Calculations on the band of the antisymmetric Si-C stretch of CH3 bonded to Si (mixed with the rock of CH3 bonded to Si; motion of the slab's own bonds; one mode per cell) on amorphous SiO2 with 4.1 Si-CH3 per nm² (1.5 nm² cell) with r2SCAN+rVV10 (remark: one small patch, and a learned potential made the glass) yield a mean length of the stretching bonds of 1.845 Å, a Cartesian force constant between the bond's two atoms (along the bond) of 16.2 eV/Å² and a share of the named motion in the band of 43 %.

With HSE06 ΔSCF on r2SCAN geometries, we obtain for a Zn atom (with a share of the trapped electrons; neighbours O at 1.99, 2.03 and 2.07 Å; nearest metal Ga at 2.49 Å; 1.48 Å from the defect) at an O vacancy with one H 3.6 Å away (charge -1; as H on metal; the missing O was bonded to 3 In and 1 Ga; the metals nearest to the vacant site are Zn at 1.5 Å, Ga at 1.6 Å, In at 2.5 Å, Zn at 2.8 Å and Zn at 3.5 Å) in a-InGaZnO (In:Ga:Zn = 3:1:2) (remark: not checked against measurements; a learned potential made the glass; it may ionize in a larger cell; metals trap two of the electrons, and in HSE06 such forms are almost never as stable as charge +1; without the cell's charged background, about 0.2 eV higher per unit of positive charge) a core-level Zn 2p binding-energy shift (relative to its element's mean in the defect-free film) of -0.09 eV.

With rev-vdW-DF2//r2SCAN+rVV10, we obtain for the removal of one surface atom as AsO(g) on initially unpassivated GaAs(110) with oxygen adsorbed to an areal density of 8.9 atoms/nm² (surface area of 1.35 nm² per cell) (remark: not checked against measurements; a rebuilt layer, which a real surface needn't reach; an upper bound) a removal energy (at the easiest site found, with any ligands taken from the surface) of 4.22 eV.

With PBEsol ΔSCF on r2SCAN+rVV10 geometries, we obtain for a C atom (bonded to 3 H and N; one of 4 alike) of intact adsorbed SiMe2(NMe2)2 on bare AlN (10-10) substrate (surface coverage 1.08 nm⁻²) (remark: not checked against measurements; at best metastable, as a reacted form is lower) a core-level C 1s binding-energy shift (relative to C bonded to 3 H and N in gaseous SiMe2(NMe2)2) of 0.37 eV.

With ωB97M-V/C-PCM//B3LYP-D4, we obtain for the process HF + Ge(GeH3)3(OGeH3) → GeF(GeH3)3 + GeH3(OH) in the aqueous phase (purely implicit solvation in pure water, undissociated molecules at 1 M) (remark: checked against only a few measurements) a Gibbs energy of reaction at 25 °C of -31.6 kJ/mol.

With HSE06 on r2SCAN geometries, we obtain for the nearest metal to an H on metal at an O vacancy holding one H (charge +1) in a-InGaZnO (In:Ga:Zn = 3:1:1) (remark: such values missed their lab check, which had only other elements; a learned potential made the glass; some sites include a lasting rearrangement of the glass) a size of the quadrupole coupling C_Q of ¹¹⁵In (mean over 10 sites where that is In) of 211 MHz, a size of the quadrupole coupling C_Q of ¹¹⁵In (lowest of 10 sites where that is In) of 79 MHz, a size of the quadrupole coupling C_Q of ¹¹⁵In (highest of 10 sites where that is In) of 377 MHz, a scatter (1σ) of the size of the quadrupole coupling C_Q of ¹¹⁵In (over 10 sites where that is In) of 101 MHz, a size of the quadrupole coupling C_Q of ¹¹⁵In (mean over the 6 sites where it's bonded to 4 O and 1 H) of 222 MHz and a size of the quadrupole coupling C_Q of ¹¹⁵In (mean over the 4 sites where it's bonded to 5 O and 1 H) of 194 MHz.

With PBEsol on HSE06 geometries, we obtain for a Mo atom occupying a Sn lattice site in rutile SnO2 (space group P42/mnm, tetragonal) (charge 0, spin 1, about C2h symmetry, nucleus: O with 1 Mo at 2.01 Å and 2 Sn at 2.09 Å, 2.01 Å from the atom with the most spin, mean of 2 alike) (remark: not a gapped ground state in this method) an isotropic ¹⁷O hyperfine coupling a of -0.64 MHz, an axial ¹⁷O hyperfine coupling b (A∥ = a + 2b) of 1.45 MHz, a quadrupole coupling eQVzz/h of ¹⁷O of 3.87 MHz and a net spin on the atom (in its Voronoi cell) of 0.012 electrons.

Calculations on C on O's site in HfO2 (space group Pca21) (on the O site with 4 Hf neighbours at a mean 2.18 Å, net spin 0 μB at charge +6 and 1 μB at charge +5, in a metastable form at charge +6) with HSE06 (remark: it has rearranged away from the named sites; one charge is never the lowest (negative U); an unsure charge correction; a lower structure may be missing) yield a transition level above valence band (+6/+5) of 1.94 eV and a transition level below conduction band (+6/+5) of 4.15 eV.

With RPBE, we obtain for a substitutional Ga dopant in fcc Co (remark: this method missed its lab check) a relaxation volume of 2.6 Å³, a slope of the formation energy with tensile biaxial strain in the (111) plane of -44 meV/% and a slope of the formation energy with tensile strain under uniaxial stress along [100] of -8 meV/%.

Calculations on a Mo atom (bonded to 6 F, and to O of the surface) of intact adsorbed MoF6 on wurtzite ZnO(10-10) bearing 11.9 F per nm² after fluorination (surface coverage 0.75 nm⁻²) with r2SCAN ΔSCF on r2SCAN+rVV10 geometries (remark: its lab check passed, but had no case like this; the surface is metastable, as it has a lower form; partly dissociated, with a bond stretched by over 18%; its calibration, in a metal, may not carry over; at best metastable, as a reacted form is lower; a bond of the surface opens; less sure, as electrons probably drifted into a level that the hole pulls down; functionals disagree widely; less sure for a transition metal in a compound) yield a core-level Mo 3d5/2 binding energy (from the vacuum level of the adsorbate-free surface, calibrated to one measured line) of 241.10 eV.

With r2SCAN with semicore states, we obtain for an O atom (bonded to 3 In and 1 Zn at 2.09 to 2.21 Å) in amorphous In-Zn mixed oxide with a molar In-to-Zn ratio of 1:3 (pristine, quenched model 7) (remark: such values missed their lab check; a learned potential made the glass) a quadrupole coupling C_Q of ¹⁷O of 2.75 MHz.

Calculations on the ligand transfer F* + HCl → Cl* + HF, which hands Cl to the added Ga atom (originally bonded to 6 F) on GaF3(01-12) + 1 GaF3 unit (surface area of 2.01 nm² per cell) with ωB97M-V//r2SCAN+rVV10 (remark: not checked against measurements) yield an adsorption energy before reaction (negative if bound) of -0.26 eV and a reaction energy (from the separated reactants to the separated products, in the surface's lowest form found) of -0.36 eV.